Simulation summary

Task: estimate the PET-OMat-S (machine-learned potential) result for BaPdRhCd intermetallic (Pmn21) (remark: doubtful: the cell and its end members may not have kept one structure).
Answer: energy relative to the composition-weighted average of BaPd2Cd and BaRh2Cd in their Pmmn forms 31.49 meV/atom